{"formula": "dimerized Si(100) (2×1) carrying 0.8 F atoms/nm² on former OH sites of an adlayer of one OH and one H per dimer, with all OH lined up on one side of the row", "case": "recoil ejection of SiF from the surface, SiF recoiling as a unit along the outward normal, bound to the surface by 3 Si–Si bonds, its Si initially 2.11 Å below the uppermost atom, 1.18 nm² supercell at 0 K", "xc": "r²SCAN", "⟨d(Si-Si)⟩ to the surface before the kick [Å]": 2.37, "intra-group Si-F bond length in the unkicked structure [Å]": 1.63, "initial net Bader charge of the group [e]": -0.06}